Simulation summary

crystal & space group & case & theory & remark & planar fault energy [mJ/m²] \\
\hline
CdSe & P63mc, #186 & I_1 stacking fault on (0001) & HSE06 on r2SCAN geometries & not checked against measurements & 0.3 \\